Simulation summary

| formula | symmetry | case | method | remark | result |
|---|---|---|---|---|---|
| ZrVInC | P-3m1 | - | PBEsol+DMFT | - | largest lasting moment of a d shell in the paramagnet 0.197 μB; largest instantaneous moment of a d shell 1.830 μB; mass enhancement of the quasiparticles 1.167 |
| Y2MnNi3Ge4 | C222 | - | PBEsol+DMFT | - | largest lasting moment of a d shell in the paramagnet 1.088 μB; largest instantaneous moment of a d shell 2.240 μB; mass enhancement of the quasiparticles 1.503 |
| YRuIr | Imma | - | PBEsol+DMFT | - | largest lasting moment of a d shell in the paramagnet 0.172 μB; largest instantaneous moment of a d shell 1.564 μB; mass enhancement of the quasiparticles 1.136 |
| NbMo5 | Cmmm | - | PBEsol+DMFT | - | largest lasting moment of a d shell in the paramagnet 0.080 μB; largest instantaneous moment of a d shell 1.760 μB; mass enhancement of the quasiparticles 1.096 |
| TiTaW4 | Cmmm | - | PBEsol+DMFT | - | largest lasting moment of a d shell in the paramagnet 0.082 μB; largest instantaneous moment of a d shell 1.584 μB; mass enhancement of the quasiparticles 1.027 |
| WRh | P4/mmm | - | PBEsol+DMFT | - | largest lasting moment of a d shell in the paramagnet 0.025 μB; largest instantaneous moment of a d shell 1.266 μB; mass enhancement of the quasiparticles 1.041 |
| Rh2Al3 | I4/mmm | - | PBEsol+DMFT | - | largest lasting moment of a d shell in the paramagnet 0.084 μB; largest instantaneous moment of a d shell 1.119 μB; mass enhancement of the quasiparticles 1.089 |
| Ti3In | P4/mmm | - | PBEsol+DMFT | - | largest lasting moment of a d shell in the paramagnet 0.432 μB; largest instantaneous moment of a d shell 1.704 μB; mass enhancement of the quasiparticles 1.313 |
| LiVTe2 | P63/mmc | +1% (0001) biaxial strain | PBEsol+DMFT | - | largest lasting moment of a d shell in the paramagnet 0.554 μB; largest instantaneous moment of a d shell 2.127 μB |
| RhPtNi2Cu4 | Fmm2 | - | PBEsol+DMFT | - | largest lasting moment of a d shell in the paramagnet 0.312 μB; largest instantaneous moment of a d shell 1.189 μB; mass enhancement of the quasiparticles 1.590 |
| FeRh2In | Fm-3m | - | PBEsol+DMFT | - | largest lasting moment of a d shell in the paramagnet 3.048 μB; largest instantaneous moment of a d shell 3.160 μB |
| LaPdSi | P63/mmc | - | PBEsol+DMFT | - | largest lasting moment of a d shell in the paramagnet 0.028 μB; largest instantaneous moment of a d shell 0.752 μB; mass enhancement of the quasiparticles 1.008 |
| AuMnS2 | R-3m | - | PBEsol+DMFT | - | largest lasting moment of a d shell in the paramagnet 2.019 μB; largest instantaneous moment of a d shell 2.483 μB |
| TaNbAs2P2 | Cm | - | PBEsol+DMFT | - | largest lasting moment of a d shell in the paramagnet 0.000 μB; largest instantaneous moment of a d shell 1.702 μB; mass enhancement of the quasiparticles 1.027 |
| C54 titanium disilicide | Fddd | -0.8% (100) biaxial strain | PBEsol+DMFT | - | largest lasting moment of a d shell in the paramagnet 0.045 μB; largest instantaneous moment of a d shell 1.638 μB; mass enhancement of the quasiparticles 1.093 |
| Ta2HfMoP4 | P3m1 | - | PBEsol+DMFT | - | largest lasting moment of a d shell in the paramagnet 0.102 μB; largest instantaneous moment of a d shell 1.740 μB; mass enhancement of the quasiparticles 1.025 |
| CrMn2Ga | Fm-3m | -1.2% (001) biaxial strain | PBEsol+DMFT | - | largest lasting moment of a d shell in the paramagnet 4.114 μB; largest instantaneous moment of a d shell 4.247 μB |
| Mg2Co3Ga | R-3m | - | PBEsol+DMFT | - | largest lasting moment of a d shell in the paramagnet 0.714 μB; largest instantaneous moment of a d shell 1.506 μB; mass enhancement of the quasiparticles 2.420 |
| WRuIrRh | Pmmm | - | PBEsol+DMFT | - | largest lasting moment of a d shell in the paramagnet 0.084 μB; largest instantaneous moment of a d shell 1.533 μB; mass enhancement of the quasiparticles 1.085 |
| Zn7Rh | Fm-3m | - | PBEsol+DMFT | - | largest lasting moment of a d shell in the paramagnet 0.037 μB; largest instantaneous moment of a d shell 0.998 μB; mass enhancement of the quasiparticles 1.027 |
| ZrTiGeSi3 | C2 | - | PBEsol+DMFT | - | largest lasting moment of a d shell in the paramagnet 0.056 μB; largest instantaneous moment of a d shell 1.620 μB; mass enhancement of the quasiparticles 1.060 |
| hexagonal dinickel phosphide | - | - | PBEsol+DMFT | - | largest lasting moment of a d shell in the paramagnet 0.072 μB; largest instantaneous moment of a d shell 1.004 μB; mass enhancement of the quasiparticles 1.256 |
| Mn2CoPt9 | P-3m1 | - | PBEsol+DMFT | not the ground state | largest lasting moment of a d shell in the paramagnet 3.926 μB; largest instantaneous moment of a d shell 4.038 μB |
| Ti2AlC | R3m | - | PBEsol+DMFT | - | largest lasting moment of a d shell in the paramagnet 0.044 μB; largest instantaneous moment of a d shell 1.570 μB; mass enhancement of the quasiparticles 1.127 |
| CaPd2P2 | P4/mmm | - | PBEsol+DMFT | - | largest lasting moment of a d shell in the paramagnet 0.030 μB; largest instantaneous moment of a d shell 0.693 μB; mass enhancement of the quasiparticles 1.019 |
| baddeleyite-type titania | - | - | PBEsol+DMFT | - | largest lasting moment of a d shell in the paramagnet 0.038 μB; largest instantaneous moment of a d shell 1.163 μB |
| ScIrCoGa | F-43m | - | PBEsol+DMFT | - | largest lasting moment of a d shell in the paramagnet 0.183 μB; largest instantaneous moment of a d shell 1.432 μB; mass enhancement of the quasiparticles 1.384 |
| CaMn2As2 | P-3m1 | under biaxial strain of +3% in the (0001) plane, other dimensions fixed | PBEsol+DMFT | not the ground state | largest lasting moment of a d shell in the paramagnet 4.141 μB; largest instantaneous moment of a d shell 4.210 μB |
| LuCoBN | P4/nmm | - | PBEsol+DMFT | - | largest lasting moment of a d shell in the paramagnet 0.114 μB; largest instantaneous moment of a d shell 1.415 μB; mass enhancement of the quasiparticles 1.318 |
| CuPtF6 | R-3 | uniaxial strain ε = +1% along [0001] | PBEsol+DMFT | - | largest lasting moment of a d shell in the paramagnet 0.950 μB; largest instantaneous moment of a d shell 0.985 μB |
| FeAgNi | I4mm | - | PBEsol+DMFT | - | largest lasting moment of a d shell in the paramagnet 2.441 μB; largest instantaneous moment of a d shell 2.686 μB |
| Sc2TiSe4 | Cmmm | - | PBEsol+DMFT | - | largest lasting moment of a d shell in the paramagnet 0.824 μB; largest instantaneous moment of a d shell 1.673 μB; mass enhancement of the quasiparticles 1.713 |